DFT results

- InGaAlP3 (Imm2), +3% biaxial strain in the (001) plane: PBE+D3(BJ) mh* (harmonic average over directions) 0.244 m₀
- NaBiSe2 (Fd-3m): PBE+D3 (remark: doubtful) mh* (harmonic average over directions) 1.017 m₀